Computed values

r2SCAN meta-GGA gives orthorhombic Ni5CuGe2 in Pbam, No. 55 a mean Bader charge on nickel atoms of -0.08 e, a mean Bader charge on copper atoms of 0.04 e and a mean Bader charge on germanium atoms of 0.18 e.
r2SCAN meta-GGA gives monoclinic La4NiAg in P2_1/m, No. 11 an E_f of -0.2 eV/atom.
r2SCAN meta-GGA gives tetragonal Mg3Pt12Sn in P4/mmm, No. 123 an imaginary part of the dielectric constant due to interband transitions at 3 eV of 13 and an imaginary part of the dielectric constant due to interband transitions at 5 eV of 6.3.
r²SCAN+rVV10 predicts that orthorhombic Cs2FeTe2 in Ibam, No. 72 has a VB1–VB2 splitting in the spin channel of the VBM of 0.00 eV.
r²SCAN+rVV10 gives hexagonal TaMoSe2S2 in P-6m2, No. 187 a density of states at the Fermi energy of 0.38 per eV per atom.
r2SCAN meta-GGA gives Mn2FeCuN in P4/mmm an EFG tensor eigenvalue V_zz for Mn of -5.32 ×10²¹ V/m², a η of the EFG at Mn of 0.41, an abs(C_Q) for Mn of 42.5 MHz, a highest ν_NQR(Mn) of 12.4 MHz, an EFG tensor eigenvalue V_zz for Fe of -3.52 ×10²¹ V/m² and a η of the EFG at Fe of 0.00.
r2SCAN meta-GGA predicts that orthorhombic LiTi3N4 in Cmmm, No. 65 has a partial DOS of Ti 3d states at E_F per eV and Ti atom of 0.38 and a partial DOS of N 2p states at E_F per eV and N atom of 0.064.
r²SCAN+U gives Ra2Cu3O4Cl2 in I4/mmm a magnetic polarization J of 0.051 T.
r²SCAN+rVV10 predicts that monoclinic PbSnCl4 in P2_1/c, No. 14 has a number of 6s electrons per lead atom in filled states of 2.0, a mean energy of the filled lead 6s states measured from the valence band edge of -6.86 eV, a number of 6p electrons per lead atom in filled states of 1.2, a number of 5s electrons per tin atom in filled states of 1.9, a mean energy of the filled tin 5s states measured from the valence band edge of -4.77 eV and a number of 5p electrons per tin atom in filled states of 1.3.
r2SCAN meta-GGA predicts that hexagonal SrMgCu in P-62m, No. 189 has a Bader volume averaged over Sr sites of 21.6 Å³, a Bader volume averaged over Mg sites of 15.1 Å³ and a Bader volume averaged over Cu sites of 40.5 Å³.
r²SCAN+rVV10 gives triclinic C7H13ClOPdS in P-1, No. 2 a d_NN(H–C) of 1.09 Å, a d_NN(C–O) of 1.23 Å, a d_NN(C–S) of 1.83 Å, a d_NN(Pd–C) of 2.06 Å and a d_NN(Pd–Cl) of 2.38 Å.
r2SCAN meta-GGA gives tetragonal MnRh6Ga in P4/mmm, No. 123 a mean Bader charge on manganese atoms of 0.91 e, a mean Bader charge on rhodium atoms of -0.27 e and a mean Bader charge on gallium atoms of 0.70 e.
r2SCAN meta-GGA predicts that tetragonal Mg3Ag12Zn in P4/mmm, No. 123 has a partial DOS of Ag 4d states at E_F per eV and Ag atom of 0.035 and a partial DOS of Zn 3d states at E_F per eV and Zn atom of 0.003.
r²SCAN+rVV10 shifted to the HSE06 gap predicts that tetragonal Ba2Ca2P2Se in I4/mmm, No. 139 has a long-wavelength refractive index of 2.80, an ε_∞ of 7.86, a refractive index n (λ = 589 nm) of 3.40, a static electronic birefringence of 0.166, a birefringence Δn at 589 nm of 0.430 and a threshold energy for direct absorption of 1 per micrometer of 1.18 eV.
r2SCAN meta-GGA predicts that Ca3Cu2Ga7 in R-3m has an ε′(633 nm) of -11 and an imaginary part of the dielectric constant at a wavelength of 633 nm of 20.
r²SCAN + SOC gives monoclinic C10H18P2Pb in C2/c, No. 15 a hole-band spin splitting of 0.00 meV, a k-linear spin-splitting coefficient of the valence band of 0.00 eV Å, an energy separation of the spin-split conduction bands of 0.00 meV and a SOC-induced spin-splitting parameter α (conduction band) of 0.00 eV Å.
r2SCAN meta-GGA gives monoclinic Ag2Au2Zn in C2/c, No. 15 an absorption cross section per unit volume of a small sphere in water from 400 to 700 nm of 30 μm²/μm³ and an absorption cross section per unit volume of a small sphere in water from 700 to 1350 nm of 1.4 μm²/μm³.
r²SCAN + SOC gives trigonal ZnVAsO6 in P-31c, No. 163 a r2SCAN band gap with spin-orbit coupling of 1.64 eV.
r²SCAN+U gives triclinic Cs3Mo4O4(PO4)3 in P1, No. 1 a number of 5p electrons per cesium atom in filled states of 6.0, a mean energy of the filled cesium 5p states measured from the valence band edge of -8.35 eV, a number of 4d electrons per molybdenum atom in filled states of 3.9, a mean energy of the filled molybdenum 4d states measured from the valence band edge of -3.36 eV, a number of 3p electrons per phosphorus atom in filled states of 1.0 and a mean energy of the filled phosphorus 3p states measured from the valence band edge of -6.80 eV.
r2SCAN meta-GGA predicts that hexagonal beryllium sulfide (BeS) in P6_3mc, No. 186 has an electron eff. mass (ab plane) of 0.40 mₑ and a m_e*[001] of 1.7 mₑ.
r2SCAN meta-GGA predicts that monoclinic TiAu4Zn in C2/m, No. 12 has a density of states at the Fermi energy of 0.35 per eV per atom.
r2SCAN meta-GGA predicts that RhCuGa4 in I41/amd has a d_NN(Cu–Ga) of 2.50 Å and a d_NN(Rh–Ga) of 2.52 Å.
r2SCAN meta-GGA gives tetragonal Zr4FeIr in I422, No. 97 a number of 4d electrons per zirconium atom in filled states of 3.1, a barycentre of the filled part of the Zr 4d band referenced to the Fermi energy of -1.84 eV, a number of 3d electrons per iron atom in filled states of 6.9, a barycentre of the filled part of the Fe 3d band referenced to the Fermi energy of -1.88 eV, a number of 5d electrons per iridium atom in filled states of 7.9 and a barycentre of the filled part of the Ir 5d band referenced to the Fermi energy of -3.60 eV.
r2SCAN meta-GGA predicts that hexagonal Nb2MoB6 in P6/mmm, No. 191 has an imaginary part of the dielectric constant due to interband transitions at 0.5 eV of 247, an imaginary part of the dielectric constant due to interband transitions at 0.75 eV of 68, an imaginary part of the dielectric constant due to interband transitions at 1 eV of 34, an imaginary part of the dielectric constant due to interband transitions at 1.25 eV of 24, an imaginary part of the dielectric constant due to interband transitions at 1.5 eV of 20 and an imaginary part of the dielectric constant due to interband transitions at 2 eV of 23.